First-principles data

magnesium sesquicarbide (Mg2C3) (C2/m), (100) surface, 4.7 Å film | HSE06 | surface energy: 1.34 J/m2
NbCu2 (P6/mmm), (10-11) surface, 10.5 Å film | PBEsol | surface energy: 2.28 J/m2